DFT results

## diffusion of the Al self-interstitial along the Σ5 (310)[001] symmetric tilt grain boundary in θ-CuAl2
RPBE results
remark: not checked against measurements; may depend on the cell's width
E_m along [001]: 0.87 eV
E_m along [1-30]: 1.14 eV

## cubic nickel monoaluminide (NiAl) [No. 221], vacancy-mediated Mn diffusion, substituting for Ni, as a complex with a vacant Ni site
optB86b-vdW on r²SCAN geometries results
remark: not checked against measurements; an upper bound; activation energies built on it missed their lab check
E_m (3D): 2.52 eV
energy of the highest solute–vacancy exchange transition state above the lowest-energy solute–vacancy pair: 2.15 eV

## β-silicon nitride, migration of the Ca interstitial, path: the lowest for long-range travel along one line, charge +2
HSE06 results
remark: not checked against measurements
activation barrier for hopping: 0.15 eV
migration volume (positive if pressure raises the barrier): 0.5 Å^3
strain derivative of the migration barrier for biaxial strain in the (001) plane (tensile positive): -24 meV/%
dE_m/dε (uniaxial stress ∥ [100], tensile ε > 0): -7 meV/%

## rhombohedral Al5Mo [No. 167], Al_Mo-V_Mo pair
PBEsol results
remark: the same calculation in r2SCAN missed its lab check on diffusion in compounds
migration barrier perpendicular to the c axis: 3.73 eV
activation energy for diffusion in the basal plane (formation + migration), stoichiometric crystal at 300 °C: 5.77 eV
E_m (⊥ c) from the lowest metastable minimum on the path: 3.59 eV
migration barrier along c: 4.26 eV
Q∥c (formation plus migration), stoichiometric crystal at 300 °C: 6.30 eV
activation energy for c-axis migration, measured from the lowest-lying metastable configuration on the path: 4.12 eV

## orthorhombic nickel monosilicide (NiSi) [No. 62], migration of the Mn interstitial, c > a > b
PBEsol on r²SCAN geometries results
remark: not checked against measurements
E_m along [010]: 2.57 eV
migration barrier within the (100) plane: 3.16 eV
upper bound on the barrier to 3D long-range migration, E_m: 3.16 eV
highest saddle-point energy along the Mn diffusion path relative to bulk Mn: 3.72 eV
energy of the true interstitial relative to the lowest-energy configuration, in which it occupies a host site: 1.24 eV
direct interstitial hopping barrier (no intermediate substitutional configuration): 1.91 eV

## diffusion of the Si self-interstitial along the (114)[1-10] symmetric tilt grain boundary in C11b MoSi2
PBEsol results
remark: not checked against measurements
E_m along [1-10]: 0.28 eV
E_m along [22-1]: 1.55 eV
migration barrier along the easiest direction, referenced to bulk: -0.13 eV
migration barrier in the easiest direction minus the bulk's, plus the segregation energy: -3.93 eV

## Ru2Al3 [I4/mmm], Ru-Al divacancy
RPBE results
remark: the same calculation in r2SCAN missed its lab check on diffusion in compounds; a lower path may exist; uses lower magnetic states in which it wasn't relaxed
migration barrier along c: 2.18 eV
Q∥c (formation plus migration), stoichiometric crystal at 300 °C: 5.39 eV

## orthorhombic titanium disilicide (TiSi2) [No. 70], vacancy-mediated W diffusion, on the Ti sublattice, in a pair with one Ti vacancy, cell setting with a < b < c
RPBE on r²SCAN geometries results
remark: not checked against measurements; activation energies built on it missed their lab check
E_m (3D): 5.18 eV
energy of the highest solute–vacancy exchange transition state above the lowest-energy solute–vacancy pair: 5.18 eV

## sinoite (disilicon dinitride oxide), migration of the Na interstitial, path: the lowest for long-range travel along one line, charge +1
HSE06 results
remark: not checked against measurements
activation barrier for hopping: 0.50 eV
migration volume (positive if pressure raises the barrier): 3.6 Å^3
strain derivative of the migration barrier for biaxial strain in the (001) plane (tensile positive): -45 meV/%
dE_m/dε (uniaxial stress ∥ [100], tensile ε > 0): 19 meV/%

## Al adatom on Al-terminated D513 Ni2Al3(10-11), ideal bulk truncation, energetically most favorable termination
RPBE results
remark: the same calculation in r2SCAN missed its lab check on pure metals' adatoms
migration barrier parallel to [010]: 0.76 eV
migration barrier across [010]: 0.97 eV

## Ca surface vacancy on C15 Al2Ca(100) (Ca-terminated), ideal bulk truncation, energetically most favorable termination
RPBE results
remark: the same calculation in r2SCAN missed its lab check on pure metals' adatoms; this ideal face wouldn't be stable in equilibrium
diffusion barrier along the slower of two orthogonal surface directions: 1.36 eV
E_m (faster of two perpendicular surface axes): 1.29 eV

## hexagonal Ti2AlC [No. 194], Al vacancy diffusion, self-diffusion
r2SCAN results
remark: not checked against measurements; activation energies built on it missed their lab check
migration barrier within the (001) plane: 0.87 eV

## diffusion of the interstitial Cu along the Σ3 (112)[1-10] symmetric tilt grain boundary in rock-salt TiN
PBEsol results
remark: not checked against measurements; a path might leave an antisite behind
E_m along [11-1]: 5.68 eV
migration barrier along the easiest direction, referenced to bulk: 0.73 eV
migration barrier in the easiest direction minus the bulk's, plus the segregation energy: -5.52 eV

## atomic silicon adsorbed on the Si-terminated (10-11) surface of VSi2 in the C40 structure, surface reconstructed within the as-cleaved cell, lowest-energy structure found
RPBE results
remark: the same calculation in r2SCAN missed its lab check on pure metals' adatoms; uses lower magnetic states in which it wasn't relaxed; this form of the face wouldn't be stable in equilibrium
migration barrier parallel to [010]: 0.57 eV

## cubic nickel disilicide (NiSi2) [No. 225], Ni_Si-V_Si pair
RPBE results
remark: the same calculation in r2SCAN missed its lab check on diffusion in compounds
activation barrier for hopping: 1.34 eV
migration barrier relative to the lowest metastable state along the path: 1.16 eV

## the Ir vacancy on fcc Ir(311), in a larger cell of 165 sites, ideal cut
RPBE results
remark: the same calculation in r2SCAN missed its lab check on pure metals' adatoms
migration barrier parallel to [0-11]: 1.49 eV
migration barrier across [0-11]: 1.69 eV